formula & symmetry & case & method & remark & result & observed \\
\hline
VTcSi4 & Cmmm & (131) surface & r²SCAN & - & E_vac − EF 4.54 eV & - \\
FI13Nb6 & Cc & - & r2SCAN+rVV10 & - & compression modulus 15 GPa & - \\
Br4CsPr(100) slab & P4/nbm & against: GaAs & band alignment (HSE06, as a correction to r2SCAN+rVV10) & about 1.3 eV more on a face of like energy; 4f levels left out & HSE06 conduction band offset relative to GaAs for the most stable surface -0.34 eV; minimum band offset relative to GaAs (HSE06) -0.34 eV & - \\
potassium vanadium trioxide & Pbcm & - & r2SCAN+U+rVV10 & - & density 3.02 g/cm3; energy above the lowest-energy combination of other phases -20 meV/atom & density 2.848 g/cm³ (orthorhombic, calculated from measured cell, X-ray density) \\